Computed values

GaAlN$_{2}$ (P3m1) by DFT-PBE → calculated bandgap energy 2.9 eV